Simulation summary

CoMg₄ (space group No. 15), Fe_Co, 1 of 6 replaced / DFT-LDA / average DOS within approximately ±0.4 eV of the Fermi level: 0.630 states/eV per atom / spin polarization around the Fermi energy: -33.13 % / net spin magnetic moment per cell: 5.872 Bohr magnetons / maximum local spin moment: 1.931 Bohr magnetons
La₇Sr (space group No. 71) / DFT (PBEsol) / average DOS within approximately ±0.2 eV of the Fermi level: 1.559 states/eV per atom / Voigt–Reuss–Hill shear modulus: 13.38 GPa / Hill-averaged Young's modulus: 33.96 GPa / Poisson's ratio (Hill): 0.269 / longitudinal wave velocity of the polycrystalline aggregate: 2.635 km s⁻¹ / polycrystalline transverse sound velocity: 1.482 km s⁻¹
GeScTb(001) surface (space group No. 139), 7.7 Å thick layer / HSE12s / average DOS within approximately ±0.2 eV of the Fermi level: 0.573 states/eV per atom / spin polarization around the Fermi energy: 73.30 % / maximum local spin moment: 6.251 Bohr magnetons
Al₃Ca₃NbO₁₄Si₂ (space group No. 150), Ge_Al, 1 of 6 replaced / HSE06 hybrid DFT / a: 8.010 angstrom / unit-cell edge length c: 4.962 angstrom / doped-site bond distance d_avg, averaged over the 4 nearest neighbours: 1.796 angstrom / relative change in volume per atom: 0.724 %
C₂N₂Nb₃Zr(110) surface (space group No. 123), 11.1 Å thick layer / r2SCAN meta-GGA / vacuum work function: 3.2 eV
InN₃ScY (space group No. 59), Pb_In, 1 of 8 replaced / r2SCAN meta-GGA / a: 3.330 angstrom / unit-cell edge length b: 4.734 angstrom / unit-cell edge length c: 9.933 angstrom / doped-site bond distance d_avg, averaged over the 6 nearest neighbours: 2.460 angstrom / relative change in volume per atom: 1.112 %
Br₄I₂Rb₂Ti(010) surface (space group No. 12), 11.2 Å thick layer / HSE06 hybrid DFT / theoretical direct band gap: 2.415 eV
AgCoLa₂ (space group No. 11) / DFT (PBEsol) / Debye temperature from elastic wave velocities: 156.3 K